Calculated properties

rev-vdW-DF2 gives HCOO on Cp-precovered Ir(211) (1.6 Cp/nm²) (surface cell area 1.82 nm²) (remark: this method missed its lab check on clean surfaces) a formation energy E_f with respect to gaseous H₂O, CH₄ and H₂ of 0.45 eV.